Simulation summary

1. MgGe2S2Se (space group Immm): PBEsol mean atomic volume 19.6 A^3/atom
2. cesium sodium molybdenum chloride (CsNaMoCl$_{6}$) (space group P312, No. 149), +1.2% equibiaxial strain in (0001): HSE06 computed energy band gap 1.53 eV
3. PbZn$_{3}$SSe$_{3}$ (space group Cm, No. 8): r2SCAN effective mass of electrons 0.27 m₀
4. MoCr$_{7}$ intermetallic (space group I4/mmm, No. 139), +1% equibiaxial strain in (001): r2SCAN electronic density of states near the Fermi level (within about 0.2 eV) 0.623 states/eV per atom, energy difference ΔE with respect to the unstrained lattice 4.197 meV atom⁻¹, mean biaxial stress (tension positive) 5.552 GPa
5. Ba2SH2 (space group I4/mmm): N12 lowest zone-center optical phonon frequency (negative if imaginary) 66.81 cm^-1
6. Ti$_{2}$AuNi$_{3}$Al$_{2}$ intermetallic (space group P$\bar{4}$m2, No. 115): PBEsol enthalpy of formation -0.57 eV/atom
7. PdNi$_{2}$Ga intermetallic (space group P4/mmm, No. 123): LDA electronic density of states near the Fermi level (within about 0.4 eV) 1.069 states/eV per atom, spin polarisation of the electronic states near the Fermi level -21.90 %, largest local magnetic moment (spin contribution) 0.280 μB
8. Sc$_{2}$GeS (space group R$\bar{3}$m, No. 166): vdW-DF3-opt1 electronic density of states near the Fermi level (within about 0.2 eV) 0.308 states/eV per atom, Fermi-surface average of v$_{F}$ 4.457 10⁵ m/s